We ran HSE06 on neutral O at an interstitial site (O_i) in SrPbSe2 (space group R-3m) (28-atom cell, from the pure elements) (remark: doubtful: it includes the strain energy of another functional's geometry) and found that its formation energy is -0.81 eV.

We ran r²SCAN+SOC on a neutral S vacancy (VS) (site 2 of 3) in ordered CdS0.6Te0.4 (space group Cm) (30-atom cell, from the pure elements) (remark: doubtful: it includes the strain energy of another functional's geometry) and found that its formation energy is 3.06 eV.

We ran r²SCAN+rVV10 on a neutral Ni vacancy (VNi) (14-fold site) in Ru2CoNi2Al5 (space group P4mm) (40-atom cell, from the pure elements) and found that its formation energy is 1.67 eV.

When a neutral vanadium vacancy (Vac_V) (next to 1 S and 5 Se) in ordered MoVS2.5Se1.5 (space group Pm) (24-atom cell, from the pure elements) is calculated with vdW-DF2 (remark: doubtful: it includes the strain energy of another functional's geometry), the formation energy is 3.50 eV.

We ran SevenNet-l3i5 (machine-learned potential) on a neutral Se vacancy (VSe) in BaIn2S2Se2 (space group Cccm) (28-atom cell, from the pure elements) and found that its formation energy is 2.00 eV.

We ran PBEsol on a neutral Sc antisite on the Sr site (ScSr) in BaSr2Sc2O6 (space group I4/mmm) (33-atom cell, from the pure elements) and found that its formation energy is 0.72 eV.

When a neutral S vacancy (VS) (site 4 of 8) in ordered Cd0.375Hg0.5Zn0.125S (space group Pm) (32-atom cell, from the pure elements) is calculated with HSE06 (remark: doubtful: it includes the strain energy of another functional's geometry), the formation energy is 1.74 eV.

When a neutral Al vacancy in Ca2PtAl3 (space group P63/mmc) (36-atom cell, from the pure elements) is calculated with PET-OMAD-S (machine-learned potential), the formation energy is 1.77 eV.

When a neutral He interstitial in K2FeO6I (space group Fm-3m) (40-atom cell, from the pure elements) is calculated with r²SCAN (remark: not the ground state), the formation energy is 1.77 eV.

We ran PBEsol on a neutral Ti antisite on the Al site (TiAl) in Ti2TaRu4Al (space group R3m) (32-atom cell, from the pure elements) and found that its formation energy is 0.57 eV.

When a neutral Al vacancy (site 2 of 5) in WMoAl10 (space group P312) (36-atom cell, from the pure elements) is calculated with BEEF-vdW (remark: doubtful: it includes the strain energy of another functional's geometry), the formation energy is 1.95 eV.

When a neutral Mn vacancy (VMn) in CaMnNiP2 (space group I-4m2) (25-atom cell, from the pure elements) is calculated with PET-OMat-S (machine-learned potential), the formation energy is 0.77 eV.

We ran LAK on a neutral Te vacancy (site 5 of 8) in Sn2BiSb3Te8 (space group Cm) (42-atom cell, from the pure elements) (remark: doubtful: it includes the strain energy of another functional's geometry) and found that its formation energy is 1.06 eV.

We ran PET-OMat-S (machine-learned potential) on a neutral Ru vacancy (VRu) in Mo2RuNiSi2 (space group R3m) (24-atom cell, from the pure elements) and found that its formation energy is 1.62 eV.

We ran MACE-MPA-0 (machine-learned potential) on a neutral native Cs interstitial (Cs_i) in CsCaN3O6 (space group R3) (44-atom cell, from the pure elements) and found that its formation energy is 0.11 eV.

We ran optB88-vdW on a neutral N vacancy (VN) (site 6 of 6) in Ga5AlN6 (space group Pm) (24-atom cell, from the pure elements) (remark: doubtful: it includes the strain energy of another functional's geometry) and found that its formation energy is 3.47 eV.